Calculated properties

zincblende GaP, O–H defect pair (O_P–H_i), charge 0, C3v symmetry, local vibrational mode: the highest of 4, mainly a stretch of Ga-H by r²SCAN (remark: the cell may be too small) → single-mode anharmonic fundamental ν01 2063 cm-1, first overtone ν02 (anharmonic) 4051 cm-1, anharmonic fundamental wavenumber with deuterium substituted for hydrogen 1483 cm-1, ν(H)/ν(D) (anharmonic) 1.392, relative anharmonic shift from the harmonic wavenumber -3.2 %
theta-Al2O3 [C2/m, #12], N–H defect pair (N_O–H_i), charge 0, at a 3-fold site of O, Cs symmetry, local vibrational mode: the highest of 2, mainly a stretch of N-H by r²SCAN → single-mode anharmonic fundamental ν01 3415 cm-1, first overtone ν02 (anharmonic) 6694 cm-1, anharmonic fundamental wavenumber with deuterium substituted for hydrogen 2515 cm-1, ν(H)/ν(D) (anharmonic) 1.358, relative anharmonic shift from the harmonic wavenumber -3.8 %